a Si dangling bond (backed by two Ge and one Si) near the interface of HfO2/SiO2 on Si0.75Ge0.25(001) strained to Si, 0.6 Å into the Si0.75Ge0.25 from interface 4, the lower (001) face of Si0.75Ge0.25 against SiO2, total charge -1, reaction: Si-H + H in a bond of the channel → bare Si + H2 | HISS + transition-state theory with a kT/h prefactor (remark: one path at one site in one model; the bonds that change differ from those named; the same calculation in HSE06 missed its lab check) | log₁₀ of the forward reaction rate (s⁻¹) including zero-point energy at 125 °C: -2.4 | log₁₀ of the forward reaction rate (s⁻¹) including zero-point energy at 400 °C: 4.1 | log10(k_reverse [s⁻¹]) at 125 °C, incl. ZPE: 7.3 | log10(k_reverse [s⁻¹]) at 400 °C, incl. ZPE: 9.8
nitrogen dangling bond with two N–Si back bonds near the interface between SiO2 and Si3N4, 4.9 Å into the amorphous Si3N4 from interface 1, total charge 0, reaction: N-H → bare N + H on a nearby anion | HISS + transition-state theory with a kT/h prefactor (remark: one path at one site in one model; not checked against measurements) | log₁₀ of the forward reaction rate (s⁻¹) including zero-point energy at 125 °C: -14.2 | log₁₀ of the forward reaction rate (s⁻¹) including zero-point energy at 400 °C: -2.9 | log10(k_reverse [s⁻¹]) at 125 °C, incl. ZPE: 9.2 | log10(k_reverse [s⁻¹]) at 400 °C, incl. ZPE: 10.9
O vacancy near the interface of amorphous HfO2 on single-layer WS2, 3.2 Å into the amorphous HfO2 from interface 1, total charge +1, reaction: H in the O vacancy → the vacancy + H on a nearby anion | r2SCAN+rVV10 + transition-state theory with a kT/h prefactor (remark: one path at one site in one model; not checked against measurements) | log₁₀ of the forward reaction rate (s⁻¹) including zero-point energy at 125 °C: -17.7 | log₁₀ of the forward reaction rate (s⁻¹) including zero-point energy at 400 °C: -4.9
missing O atom near the interface of amorphous Al2O3 with amorphous In3GaZn2O8, 0.4 Å into the amorphous Al2O3 from interface 1, total charge +2, reaction: H in the O vacancy + H on a nearby anion → the vacancy + H2 | r2SCAN + transition-state theory with a kT/h prefactor (remark: one path at one site in one model; may include a change elsewhere in the stack; not checked against measurements) | log₁₀ of the forward reaction rate (s⁻¹) including zero-point energy at 125 °C: 2.5 | log₁₀ of the forward reaction rate (s⁻¹) including zero-point energy at 400 °C: 7.0 | log10(k_reverse [s⁻¹]) at 125 °C, incl. ZPE: -3.5 | log10(k_reverse [s⁻¹]) at 400 °C, incl. ZPE: 3.5
missing O atom near the interface of amorphous HfO2 with amorphous Al2O3, 0.1 Å into the amorphous Al2O3 from interface 1, total charge +2, reaction: H in the O vacancy + H on a nearby anion → the vacancy + H2 | r2SCAN + transition-state theory with a kT/h prefactor (remark: one path at one site in one model; more than one step, with one saddle converged; not checked against measurements) | log₁₀ of the forward reaction rate (s⁻¹) including zero-point energy at 125 °C: 4.4 | log₁₀ of the forward reaction rate (s⁻¹) including zero-point energy at 400 °C: 8.1 | log10(k_reverse [s⁻¹]) at 125 °C, incl. ZPE: -1.7 | log10(k_reverse [s⁻¹]) at 400 °C, incl. ZPE: 4.5
Si dangling bond back-bonded to three N atoms near the interface of Si3N4 on the polar faces of GaN, 1.0 Å into the amorphous Si3N4 from interface 2, the N face, (000-1), of GaN against Si3N4, total charge 0, reaction: Si• + HF → Si-F + H | r2SCAN + transition-state theory with a kT/h prefactor (remark: one path at one site in one model; the released atom ends up bonded, not free; not checked against measurements) | log₁₀ of the forward reaction rate (s⁻¹) including zero-point energy at 125 °C: 9.6 | log₁₀ of the forward reaction rate (s⁻¹) including zero-point energy at 400 °C: 11.2
missing O atom near the interface of amorphous La2O3 with amorphous SiO2, 0.5 Å into the amorphous La2O3 from interface 1, total charge +1, reaction: H in the O vacancy → the vacancy + H on a nearby anion | r2SCAN + transition-state theory with a kT/h prefactor (remark: one path at one site in one model; not checked against measurements) | log₁₀ of the forward reaction rate (s⁻¹) including zero-point energy at 125 °C: -1.8 | log₁₀ of the forward reaction rate (s⁻¹) including zero-point energy at 400 °C: 4.4 | log10(k_reverse [s⁻¹]) at 125 °C, incl. ZPE: 6.4 | log10(k_reverse [s⁻¹]) at 400 °C, incl. ZPE: 9.3
missing O atom near the interface of amorphous Al2O3 with amorphous InGaZnO4, 0.7 Å into the amorphous InGaZnO4 from interface 2, total charge +2, reaction: H in the O vacancy + H on a nearby anion → the vacancy + H2 | HISS + transition-state theory with a kT/h prefactor (remark: one path at one site in one model; may include a change elsewhere in the stack; not checked against measurements) | log₁₀ of the forward reaction rate (s⁻¹) including zero-point energy at 125 °C: -2.0 | log₁₀ of the forward reaction rate (s⁻¹) including zero-point energy at 400 °C: 4.3 | log10(k_reverse [s⁻¹]) at 125 °C, incl. ZPE: 8.7 | log10(k_reverse [s⁻¹]) at 400 °C, incl. ZPE: 10.6
V_O close to the interface in SiO2/Si(001) model 2, 1.4 Å into the Si from interface 1, total charge 0, reaction: Si-Si + H2 → Si-H + H-Si | r2SCAN + transition-state theory with a kT/h prefactor (remark: one path at one site in one model; may include a change elsewhere in the stack; the reactants have a lower arrangement; not checked against measurements) | log₁₀ of the forward reaction rate (s⁻¹) including zero-point energy at 125 °C: -13.0 | log₁₀ of the forward reaction rate (s⁻¹) including zero-point energy at 400 °C: -2.2
Si2=N• dangling bond near the Si4O5N2/Si(001) interface, 4.6 Å into the amorphous Si4O5N2 from interface 2, total charge 0, reaction: N-H → bare N + H on a nearby anion | HISS + transition-state theory with a kT/h prefactor (remark: one path at one site in one model; not checked against measurements) | log₁₀ of the forward reaction rate (s⁻¹) including zero-point energy at 125 °C: -22.3 | log₁₀ of the forward reaction rate (s⁻¹) including zero-point energy at 400 °C: -7.7 | log10(k_reverse [s⁻¹]) at 125 °C, incl. ZPE: 7.0 | log10(k_reverse [s⁻¹]) at 400 °C, incl. ZPE: 9.7
near-interface N vacancy in Al2O3/GaN(0001), 4.1 Å into the GaN from interface 1, the Ga face, (0001), of GaN against Al2O3, total charge +2, reaction: H in the N vacancy → the vacancy + H on a nearby anion | HISS + transition-state theory with a kT/h prefactor (remark: one path at one site in one model; not checked against measurements) | log₁₀ of the forward reaction rate (s⁻¹) including zero-point energy at 125 °C: -20.0 | log₁₀ of the forward reaction rate (s⁻¹) including zero-point energy at 400 °C: -6.3
host-network oxygen near the interface of a-InGaZnO4 covered by a-SiO2 (model 2), 6.6 Å into the amorphous InGaZnO4 from interface 1, total charge +1, reaction: O-H → H on another O, sought towards the channel's middle | r2SCAN + transition-state theory with a kT/h prefactor (remark: one path at one site in one model; not checked against measurements) | log₁₀ of the forward reaction rate (s⁻¹) including zero-point energy at 125 °C: 9.9 | log₁₀ of the forward reaction rate (s⁻¹) including zero-point energy at 400 °C: 11.4 | log10(k_reverse [s⁻¹]) at 125 °C, incl. ZPE: -12.8 | log10(k_reverse [s⁻¹]) at 400 °C, incl. ZPE: -2.1
regular O site near the interface between amorphous In3GaZn2O8 and amorphous HfO2 on top of it, 0.1 Å into the amorphous HfO2 from interface 2, total charge +1, reaction: O-H → H on another O, sought towards the channel's middle | HISS + transition-state theory with a kT/h prefactor (remark: one path at one site in one model; an end point may not be fully relaxed; may include a change elsewhere in the stack; not checked against measurements) | log₁₀ of the forward reaction rate (s⁻¹) including zero-point energy at 125 °C: 10.1 | log₁₀ of the forward reaction rate (s⁻¹) including zero-point energy at 400 °C: 11.5 | log10(k_reverse [s⁻¹]) at 125 °C, incl. ZPE: 2.1 | log10(k_reverse [s⁻¹]) at 400 °C, incl. ZPE: 6.7
Ga dangling bond back-bonded to three N atoms near the interface of SiO2 on the polar faces of GaN, 0.7 Å into the GaN from interface 1, the Ga face, (0001), of GaN against SiO2, total charge +1, reaction: Ga-H + H on an anion → bare Ga + H2 | HISS + transition-state theory with a kT/h prefactor (remark: one path at one site in one model; an end point may not be fully relaxed; not checked against measurements) | log₁₀ of the forward reaction rate (s⁻¹) including zero-point energy at 125 °C: 5.8 | log₁₀ of the forward reaction rate (s⁻¹) including zero-point energy at 400 °C: 8.9
missing O atom near the interface of amorphous HfO2 with amorphous InGaZn4O7, 5.4 Å into the amorphous HfO2 from interface 1, total charge +1, reaction: H in the O vacancy → the vacancy + H on a nearby anion | HSE06 + transition-state theory with a kT/h prefactor (remark: one path at one site in one model; not checked against measurements) | log₁₀ of the forward reaction rate (s⁻¹) including zero-point energy at 125 °C: -13.5 | log₁₀ of the forward reaction rate (s⁻¹) including zero-point energy at 400 °C: -2.5 | log10(k_reverse [s⁻¹]) at 125 °C, incl. ZPE: 9.8 | log10(k_reverse [s⁻¹]) at 400 °C, incl. ZPE: 11.3
an N vacancy near the interface of Si3N4 on the polar faces of Al0.25Ga0.75N, 1.4 Å into the amorphous Si3N4 from interface 2, the N face, (000-1), of Al0.25Ga0.75N against Si3N4, total charge +2, reaction: H in the N vacancy → the vacancy + H on a nearby anion | HISS + transition-state theory with a kT/h prefactor (remark: one path at one site in one model; not checked against measurements) | log₁₀ of the forward reaction rate (s⁻¹) including zero-point energy at 125 °C: -4.0 | log₁₀ of the forward reaction rate (s⁻¹) including zero-point energy at 400 °C: 3.2 | log10(k_reverse [s⁻¹]) at 125 °C, incl. ZPE: -21.7 | log10(k_reverse [s⁻¹]) at 400 °C, incl. ZPE: -7.3